Computed values

formula  symmetry  case  functional  remark  result  experiment
HfTi4N4  I4/m  neutral titanium interstitial, 36 atoms/cell  HISS  -  mean density of states in a window of roughly ±0.4 eV centred on E_F 0.347 states/eV per atom  -
CoIr2Ni3GeSi5  Pmm2  -  MACE-MPA-0 (machine-learned potential)  -  volume 12.5 Å³ per atom  -
HgSbAs  P3m1  -  TASK  doubtful  mean density of states in a window of roughly ±0.4 eV centred on E_F 0.250 states/eV per atom  -
Ag8Al3  C2/m  -  EAM (force field)  -  volume 16.8 Å³ per atom  -
Si4CGe3  P-4m2  neutral Ge vacancy (site 1 of 2), 64-atom cell  DFT-LDA  -  mean density of states in a window of roughly ±0.4 eV centred on E_F 0.097 states/eV per atom  -
D019 Ti3In  -  -  r²SCAN  -  a 5.903 Å; c-axis length 4.775 Å  a = 5.89 Å (D0_19 (Ni3Sn type), 298 K, X-ray diffraction)
In2GeSTe2  P3m1  (11-20) slab, 6.2 Å thick  HSE  -  computed E_gap 0.39 eV  -
Zr6In2N  Fm-3m  oxygen substitutional on nitrogen, 1 out of 4  r²SCAN  -  mean density of states in a window of roughly ±0.4 eV centred on E_F 0.899 states/eV per atom  -
KNa2Au3As2  R-3m  strontium substitutional on sodium, 1 out of 8  r²SCAN  doubtful  substitution energy -0.75 eV  -
LaZn2GaGe  P4/nmm  -  GGA-PBEsol  -  mean density of states in a window of roughly ±0.4 eV centred on E_F 0.257 states/eV per atom  -
InAl5  P4/mmm  (110) slab, 6.3 Å thick  GAM  -  surface energy γ 1.39 J/m²  -
Au3SbBi2  -  film, in (100) orientation,, approximately 14 Å in thickness, {11-20}-oriented with respect to the parent hexagonal axes  optB88-vdW  -  work function Φ 4.41 eV  -
Ti2InN  R3m  (11-20) surface, 6.1 Å film  HSE  -  mean density of states in a window of roughly ±0.2 eV centred on E_F 0.408 states/eV per atom  -
Sr2CaIr  Pnma  (010) slab, 9.7 Å thick  GGA-PBEsol  -  mean density of states in a window of roughly ±0.2 eV centred on E_F 0.383 states/eV per atom  -
In6N3PAs2  P3m1  Mg substituting for In (site 1 of 6), 1 in 18  r2SCAN+D4  -  mean density of states in a window of roughly ±0.4 eV centred on E_F 0.140 states/eV per atom  -
Nb4InGaC2  P-6m2  neutral argon interstitial, 32 atoms/cell  r²SCAN  -  maximum host-atom displacement 1.384 Å  -
LaCrO3 (lanthanum chromium oxide)  R-3c  cobalt substitutional on chromium, 1 out of 8  r²SCAN  -  net μ_spin per cell 1 μB; maximum spin magnetic moment on a single atom 2.946 μB  -
Au5Cu  Cmmm  (010) slab, 12.2 Å thick  PET-OMat-S (machine-learned potential)  -  surface energy γ 0.76 J/m²  -
Mg3TiZn8  P3m1  indium substitutional on magnesium (next to 4 Mg and 12 Zn), 1 out of 9  r²SCAN  -  substitution energy 0.44 eV  -
PdZrWSe6  -  chlorine substitutional on selenium (site 4 of 6) in a sheet, 1 out of 18  HSE  -  mean density of states in a window of roughly ±0.4 eV centred on E_F 0.151 states/eV per atom  -
Ta2RuNiSi2  R3m  -  MACE-MPA-0 (machine-learned potential)  -  K_0 222 GPa  -
ZrTi2Mn  P4/mmm  -  DFT-LDA  doubtful: it includes the strain energy of another functional's geometry  formation energy from the elements -0.10 eV atom⁻¹  -
HfPtNiIn  F-43m  -  MACE-MPA-0 (machine-learned potential)  without LO-TO splitting  top zone-centre optical mode 150 cm-1  -
AgZn7Ga4  P-3m1  neutral zinc vacancy (site 1 of 4), 48-atom cell, μ_i = μ_i(pure element)  HSE  doubtful: it includes the strain energy of another functional's geometry  defect formation energy 0.28 eV  -